Computed values

| Crystal | Symmetry | Theory | Volume per atom [A^3/atom] |
|---|---|---|---|
| zinc indium scandium oxide Zn₃InScO₆ | R3m | PBEsol | 12.3 |
| sodium silver chloride Na₄AgCl₅ | Immm | PW91 | 22.7 |